Calculated properties

| Formula | Functional | Result |
|---|---|---|
| SiO2 of TON topology incorporating 10 CF2 bridging units | r2SCAN-D4 | bulk modulus under uniform strain 50.6 GPa; E_bind(H2O) 32.3 kJ/mol |
| C-face 3C-SiC(111) terminated with 2/3 ML NC and 1/3 ML P under +2.5% strain | VASP (PBE) | E_grafting 0.626 eV per site; ionization potential 9.62 eV; χ 8.42 eV |